{"compound": "dirhodium phosphide", "space_group": "Fm-3m, No. 225", "method": "GGA-PBE", "ΔEf [eV atom⁻¹]": -0.76}